- amorphous SiO2 with 4.1 OH/nm², reaction O-H* + PH2(tBu) → O-PH(tBu)* + H2 (PH2(tBu) = (tert-butyl)phosphine), in-plane cell area 1.45 nm², pressure of the gas 10 Pa: transition-state theory on HSE06-D3(BJ)//r2SCAN+rVV10 (remark: r2SCAN+rVV10 missed its lab check on sticking probabilities; one patch of a glass that a learned potential made; the slab has a lower form; with estimated vibrations) Arrhenius activation energy of the reaction from the adsorbed state at 250 °C 2.86 eV, log10 of the surface reaction rate constant relative to the adsorbed state, k in s⁻¹, T = 250 °C -16.3, log10(k_rev/s⁻¹) at 250 °C -9.7, log10 of the reactive uptake coefficient at 250 °C -24.8